RPBE on rescaled rev-vdW-DF2 geometries predicts that a substitutional Mo impurity at a lattice site 2.5 Å beneath the (110) surface of Cu (remark: the same calculation in rev-vdW-DF2 missed its lab check on pure metals) has a Mo_Cu defect formation energy with chemical potentials from solid Mo and solid Cu of 1.69 eV and an energy change on moving the impurity to this site from an equivalent site 3.7 Å below the surface of -0.03 eV. r²SCAN+rVV10 on rescaled rev-vdW-DF2 geometries predicts that a single Ga_Si defect 1.5 Å beneath the Si-terminated CoSi<sub>2</sub>(111) surface (remark: the same calculation in rev-vdW-DF2 missed its lab check on pure metals; the thin clean slab is slightly more stable with its upper planes slid) has a ΔE for host + GaH<sub>3</sub>(g) → host with Ga in place of one Si + 3/2 H<sub>2</sub>(g) + Si(s) of -0.75 eV and an energy change on moving the impurity to this site from an equivalent site 6.1 Å below the surface of 0.07 eV. r²SCAN+rVV10 on rescaled rev-vdW-DF2 geometries gives Mg in place of one Nb atom 4.6 Å below the Nb(110) surface (remark: the same calculation in rev-vdW-DF2 missed its lab check on pure metals) a Mg_Nb defect formation energy with chemical potentials from solid Mg and solid Nb of 0.83 eV. r²SCAN+rVV10 on rescaled rev-vdW-DF2 geometries predicts that C in place of one Al atom 2.8 Å below the Al-terminated RuAl(100) surface (C relaxes off the site) (remark: the same calculation in rev-vdW-DF2 missed its lab check on pure metals) has an energy cost of replacing one aluminum atom by carbon, relative to gaseous CH<sub>4</sub> less 2 H<sub>2</sub> and to solid aluminum of 5.06 eV and an energy change on moving the impurity to this site from an equivalent site 5.8 Å below the surface of -0.20 eV. r²SCAN+rVV10 on rescaled rev-vdW-DF2 geometries predicts that a substitutional Ta impurity at a lattice site 0.7 Å beneath the (10-10) surface of Ru (remark: the same calculation in rev-vdW-DF2 missed its lab check on pure metals) has a Ta_Ru defect formation energy with chemical potentials from solid Ta and solid Ru of -1.29 eV and an energy change on moving the impurity to this site from an equivalent site 4.6 Å below the surface of -0.50 eV. RPBE on rescaled rev-vdW-DF2 geometries predicts that substitutional W at a top-layer Si site of the Si-terminated NbSi<sub>2</sub>(10-12) surface (W displaced from the lattice site after relaxation) (remark: the same calculation in rev-vdW-DF2 missed its lab check on pure metals) has a W_Si defect formation energy with chemical potentials from solid W and solid Si of 2.96 eV and an energy change on moving the impurity to this site from an equivalent site 4.1 Å below the surface of 0.61 eV. r²SCAN+rVV10 on rescaled rev-vdW-DF2 geometries predicts that Ni in place of one Si atom 2.5 Å below the Ni/Si-terminated NiSi(111) surface (axes chosen so that b < a < c) (remark: the same calculation in rev-vdW-DF2 missed its lab check on pure metals; a whole plane shifted sideways, so it may depend on the slab's size; metastable, as a structure with a displaced host atom lies lower) has a formation energy of substitutional Ni with respect to elemental solid Si and ferromagnetic bulk Ni of 1.49 eV and an energy change on moving the impurity to this site from an equivalent site 4.9 Å below the surface of -0.09 eV. RPBE on rescaled rev-vdW-DF2 geometries gives B in place of one Mo atom 4.6 Å below the Mo(100) surface (remark: the same calculation in rev-vdW-DF2 missed its lab check on pure metals) a ΔE for host + BH<sub>3</sub>(g) → host with B in place of one Mo + 3/2 H<sub>2</sub>(g) + Mo(s) of 1.47 eV. rev-vdW-DF2 predicts that a single Cu_Si defect in the first atomic layer of Co/Si-terminated CoSi(100) (remark: this method missed its lab check on pure metals; the clean slab may be magnetic) has a Cu_Si defect formation energy with chemical potentials from solid Cu and solid Si of 1.67 eV. r²SCAN+rVV10 on rescaled rev-vdW-DF2 geometries predicts that Co in place of one Al atom 2.4 Å below the Al(111) surface (remark: the same calculation in rev-vdW-DF2 missed its lab check on pure metals; a lower magnetic state may have been missed) has a formation energy of substitutional Co with respect to elemental solid Al and ferromagnetic bulk Co of -0.24 eV. RPBE on rescaled rev-vdW-DF2 geometries predicts that Zn substituting for one Al atom at a depth of 2.1 Å in Al/Ni-terminated NiAl(110) (remark: the same calculation in rev-vdW-DF2 missed its lab check on pure metals) has a Zn_Al defect formation energy with chemical potentials from solid Zn and solid Al of 0.88 eV and an energy change on moving the impurity to this site from an equivalent site 4.2 Å below the surface of 0.10 eV. BEEF-vdW on rescaled rev-vdW-DF2 geometries predicts that Al/Ir-terminated IrAl(110) with one Ir atom 4.4 Å below the surface replaced by Hf (remark: the same calculation in rev-vdW-DF2 missed its lab check on pure metals) has a Hf_Ir defect formation energy with chemical potentials from solid Hf and solid Ir of 2.05 eV. rev-vdW-DF2 predicts that Ag in place of one Si atom in the top plane of the Si-terminated MnP-type RhSi(011) surface (axes chosen so that b < a < c) (remark: this method missed its lab check on pure metals) has an Ag_Si defect formation energy with chemical potentials from solid Ag and solid Si of 1.72 eV and an energy change on moving the impurity to this site from an equivalent site 4.2 Å below the surface of -1.70 eV. r²SCAN predicts that Ti-site W in amorphous Ti<sub>38</sub>B<sub>25</sub>N<sub>37</sub> (avg. over sites) (remark: not checked against measurements; a learned potential made the glass) has a substitution energy relative to bulk W and bulk Ti of 2.60 eV. r²SCAN+rVV10 on rescaled rev-vdW-DF2 geometries predicts that one Ti atom in Pd(111) (substitutional site, top surface layer) (remark: the same calculation in rev-vdW-DF2 missed its lab check on pure metals) has a Ti_Pd defect formation energy with chemical potentials from solid Ti and solid Pd of -2.90 eV and an energy change on moving the impurity to this site from an equivalent site 4.5 Å below the surface of 0.61 eV. RPBE on rescaled rev-vdW-DF2 geometries predicts that a substitutional Hf impurity at a lattice site 4.4 Å beneath the (110) surface of W (remark: the same calculation in rev-vdW-DF2 missed its lab check on pure metals) has a Hf_W defect formation energy with chemical potentials from solid Hf and solid W of -0.22 eV.